With r2SCAN+rVV10, we obtain for Pt2 Se3 Te1 (C2/m, monoclinic) a mean spacing of neighbouring layers of 5.207 angstrom. With HSE06+D3, we obtain for Hf1 S4 Ti1 (C2/m, monoclinic) a mean spacing of neighbouring layers of 5.923 angstrom. With r2SCAN+rVV10, we obtain for Cl2 O2 Pb2 Zn1 (C2/m, monoclinic) a mean spacing of neighbouring layers of 6.355 angstrom. Calculations on S3 Sb1 Sc1 (P2$_{1}$/m, monoclinic) with r2SCAN+D3(BJ) yield a mean spacing of neighbouring layers of 9.068 angstrom. With HSE06+D3, we obtain for Ga4 S3 Te1 (Cm, monoclinic) a mean spacing of neighbouring layers of 8.341 angstrom. Calculations on Ga2 S1 Se1 (P2/m, monoclinic) with r2SCAN+D3(BJ) yield a mean spacing of neighbouring layers of 7.911 angstrom. Calculations on Ni2 S3 Ta1 (P2$_{1}$/m, monoclinic) with r2SCAN+D3(BJ) yield a mean spacing of neighbouring layers of 5.720 angstrom. Calculations on I4 Li1 Y1 (P2/m, monoclinic) with HSE06+D3 yield a mean spacing of neighbouring layers of 7.158 angstrom.